Simulation summary

1. low-density a-InGaZnO₄ model with ρ = 5.24 g·cm⁻³, Ga atom (bonded to 4 O; 3.69 Å from the defect) at an O vacancy (charge +2; the missing O was bonded to 2 Ga and 2 Zn; nearest metals Zn at 1.8 Å, Zn at 2.5 Å, Ga at 2.5 Å, Ga at 2.6 Å and Zn at 3.5 Å): r²SCAN (remark: such values missed their lab check; a learned potential made the glass; includes a lasting rearrangement of the glass; the sign means little, as η is near 1) C_Q(⁷¹Ga) 14.9 MHz, quadrupolar asymmetry parameter η_Q 0.98
2. amorphous In-Ga-Zn-O (In:Ga:Zn = 1:2:1), Ga atom (bonded to 5 O; 3.75 Å from the defect) at an O vacancy holding one H (charge -1; as H on metal; the missing O was bonded to 1 In, 1 Ga and 1 Zn; nearest metals Ga at 1.7 Å, In at 2.1 Å, Zn at 2.5 Å, Ga at 2.9 Å and Ga at 3.1 Å): LAK on r²SCAN geometries (remark: such values missed their lab check; a learned potential made the glass; it may ionize in a larger cell; metals trap two of the electrons, and in HSE06 such forms are almost never as stable as charge +1) C_Q(⁷¹Ga) 7.2 MHz
3. amorphous In-Ga-Zn-O (In:Ga:Zn = 4:2:3), Ga atom (bonded to 4 O; 3.17 Å from the defect) at an O vacancy (charge +2; the missing O was bonded to 1 In, 2 Ga and 1 Zn; nearest metals In at 2.2 Å, Ga at 2.2 Å, Ga at 2.4 Å, Zn at 3.1 Å and Ga at 3.2 Å): r²SCAN (remark: such values missed their lab check; a learned potential made the glass; the structure isn't a minimum in HSE06) C_Q(⁷¹Ga) 29.1 MHz, quadrupolar asymmetry parameter η_Q 0.59
4. Ga₂O₃ in the amorphous state, Ga atom (bonded to 4 O at 1.83 to 1.90 Å), quenched sample no. 2, free of defects: LAK on r²SCAN geometries (remark: such values missed their lab check; a learned potential made the glass) C_Q(⁷¹Ga) -18.2 MHz
5. amorphous In-Ga-Zn-O (In:Ga:Zn = 2:3:1), Ga atom (bonded to 4 O at 1.80 to 1.90 Å) (the lower in coupling of 2 such), quenched sample no. 1, free of defects: LAK on r²SCAN geometries (remark: such values missed their lab check; a learned potential made the glass) C_Q(⁷¹Ga) -19.5 MHz
6. amorphous InGaO_x (In/Ga = 3/1), Ga atom (neighbours O at 1.91, 1.91, 1.92 and 1.93 Å; H at 1.68 Å; nearest metal Ga at 3.21 Å; 1.68 Å from the defect) at interstitial H (charge -1; as H on metal; nearest metals Ga at 1.7 Å, In at 1.7 Å, Ga at 2.6 Å, In at 2.9 Å and In at 3.4 Å): HSE06 on r²SCAN geometries (remark: such values missed their lab check; a learned potential made the glass; usually not the lowest form at this charge; includes a lasting rearrangement of the glass) C_Q(⁷¹Ga) 15.9 MHz, quadrupolar asymmetry parameter η_Q 0.22
7. amorphous In-Ga-Zn oxide (In:Ga:Zn = 5:1:6), Ga atom (bonded to 4 O at 1.82 to 1.93 Å), defect-free, quenched sample 1: HSE06 on r²SCAN geometries (remark: such values missed their lab check; a learned potential made the glass) C_Q(⁷¹Ga) 19.0 MHz
8. amorphous In-Ga-Zn-O (In:Ga:Zn = 1:3:2), Ga atom (bonded to 4 O at 1.83 to 1.90 Å) (the higher in coupling of 2 such), quenched sample no. 1, free of defects: r²SCAN with semicore states (remark: such values missed their lab check; a learned potential made the glass) C_Q(⁷¹Ga) 15.7 MHz